{"compound": "LuSc3S4F4", "space_group": "I4mm", "system": "+0.75% biaxial strain in the (110) plane", "method": "r2SCAN", "remark": "without LO-TO splitting", "highest phonon wavenumber at q = 0 (without LO–TO splitting) [1/cm]": 427}
{"compound": "antifluorite lithium telluride", "method": "LC-ωPBE", "remark": "without LO-TO splitting", "highest phonon wavenumber at q = 0 (without LO–TO splitting) [1/cm]": 322}
{"compound": "tetragonal TiPd₄", "space_group": "#87", "system": "on the lattice of CrPd4", "method": "HSE06", "remark": "without LO-TO splitting", "highest phonon wavenumber at q = 0 (without LO–TO splitting) [1/cm]": 191}
{"compound": "monoclinic Rb₂AuAgSe₂", "space_group": "#12", "method": "PBEsol", "remark": "without LO-TO splitting", "highest phonon wavenumber at q = 0 (without LO–TO splitting) [1/cm]": 263}
{"compound": "WC-type molybdenum mononitride", "system": "+1.5% shear strain between [1-100] and [11-20]", "method": "PET-MAD-S 1.6 (machine-learned potential)", "remark": "without LO-TO splitting", "highest phonon wavenumber at q = 0 (without LO–TO splitting) [1/cm]": 400}
{"compound": "orthorhombic OsOI₂", "space_group": "#71", "method": "HSE06+D3(BJ)", "remark": "without LO-TO splitting", "highest phonon wavenumber at q = 0 (without LO–TO splitting) [1/cm]": 828}
{"compound": "orthorhombic YRhAuIn", "space_group": "#47", "method": "HSE06", "remark": "without LO-TO splitting", "highest phonon wavenumber at q = 0 (without LO–TO splitting) [1/cm]": 180}
{"compound": "HP-bismuth(III) oxide", "system": "-0.8% biaxial strain in the (0001) plane", "method": "r2SCAN", "remark": "without LO-TO splitting", "highest phonon wavenumber at q = 0 (without LO–TO splitting) [1/cm]": 568}